First-principles data

## Im-3m Mo(110) on Pm-3m RbCaF3(110), fit 2
r²SCAN+rVV10 with HSE06 band edges results
remark: this method failed a lab check: a barrier's change between two metals on one substrate
Schottky barrier to the conduction band: 2.78 eV
Schottky barrier to the valence band: 5.93 eV